r2SCAN+rVV10 predicts that C14H6CuN7 (space group C222_1) has a cell volume per atom of 13.0 A^3/atom. r²SCAN gives Zr6CrBi2 intermetallic (space group P-62m) a cell volume per atom of 22.8 A^3/atom. r²SCAN gives TiFeCoNi intermetallic (space group Pmmm) a cell volume per atom of 11.9 A^3/atom. r²SCAN gives La3Rh7Sb4 (lanthanum rhodium antimonide) (space group C2/m) a cell volume per atom of 20.3 A^3/atom. r²SCAN predicts that Zr2V2FeCo intermetallic (space group Amm2) has a cell volume per atom of 15.5 A^3/atom. r²SCAN predicts that Pt2Zn3 intermetallic (space group C2/m) has a cell volume per atom of 14.3 A^3/atom. r2SCAN+rVV10 predicts that Hg·NH3 (space group Aem2) has a cell volume per atom of 11.4 A^3/atom. r²SCAN predicts that PrNiC2 (praseodymium nickel carbide) (space group Amm2) has a cell volume per atom of 13.5 A^3/atom. r²SCAN predicts that Rb2Li14Pd3O14 (rubidium lithium palladium oxide) (space group Immm) has a cell volume per atom of 10.0 A^3/atom. r²SCAN gives YMg2Al5 (space group I4/mmm) a cell volume per atom of 19.1 A^3/atom. r2SCAN+U gives Rb2AgPuCl6 (space group I4/m) a cell volume per atom of 30.5 A^3/atom. r²SCAN gives La2AgAu4Al3 intermetallic (space group P-4m2) a cell volume per atom of 21.3 A^3/atom.